Simulation summary

According to transition-state theory on r2SCAN+rVV10 (no better than guessing on published processes), the initial uptake of (cyclopentadienyl)trimethoxohafnium after the inhibitor acetic acid (100 Pa; a full layer wherever it stays) on bare W(110) versus amorphous Si3N4 with 4.3 NH2 and 4.3 NH per nm² (precursor at 10 Pa) (remark: this method missed its lab check on sticking probabilities; first steps on ideal surfaces, not a film's selectivity; one patch of a glass that a learned potential made; the slab has a lower form; this approach missed its lab check on selectivity; uptake on Si3N4 may be too low; uptake on W(110) is rough) has a log10 of the uptake rate on W(110) over that on Si3N4 (150 °C) of -18.6, a log10 of the uptake rate on W(110) over that on Si3N4 (250 °C) of -15.1 and a log10 of the uptake rate on W(110) over that on Si3N4 (350 °C) of -12.7.